DFT results

NiBi in Pmma
functional: r2SCAN+rVV10
net moment: 0.00 μB per atom

Ba₄TaN₄ in #2
functional: DFT-HSE06
calculated band gap: 0.55 eV

SnAsBr in I41/a
functional: DFT-HSE06
calculated least direct gap: 1.61 eV

BeBCN₃ in #20
functional: DFT-r2SCAN
electronic permittivity by r2SCAN: 4.56

orthorhombic barium cerium oxide in #62
functional: DFT-r2SCAN
mean surface energy of the equilibrium shape: 0.87 J/m²
share of the equilibrium shape on its main form of face: 43 %
flatness of the equilibrium shape: 1.02
elongation of the equilibrium shape: 1.01
sphericity of the equilibrium shape: 0.93
formation energy of a 5 nm particle: -3.308 eV per atom

Li₄MgO₃ in #13, (2 1 -2)-oriented surface
functional: DFT-r2SCAN
remark: on (21−2), next to Li, Mg and O
energy of H2's fragments side by side in r2SCAN: -0.26 eV

RbAlTi₃O₈ in #8
functional: DFT-r2SCAN
density: 4.28 g/cm³
energy above competing phases: 21 meV/atom
cohesive energy: 6.35 eV/atom

Mo5ReSbTe7 in P1
functional: DFT-r2SCAN
energy of formation: -0.22 eV per atom

ZnNi₃O₄ in #221
functional: r2SCAN+U
largest atomic moment: 1.66 μB
magnetisation: 0.00 T
lead of parallel spins over the best other order: -110.8 meV per magnetic atom

Cu₃Ga in #139, (1 1 2)-oriented surface, sites: 1
functional: RPA, on RPBE's structures
remark: relaxed again to a volume 8% larger than its try's
adsorption energy of H in the RPA: -0.34 eV
adsorption energy of S in the RPA: -1.24 eV
adsorption energy of H less that of S in the RPA: 0.90 eV

LiBa₂IrO₆ in #225
functional: DFT-r2SCAN
density: 7.14 g/cm³
energy above competing phases: -55 meV/atom
cohesive energy: 5.01 eV/atom

TaNb₂WSe₈ in #44
functional: vdW-DF-cx
net moment: 0.00 μB per atom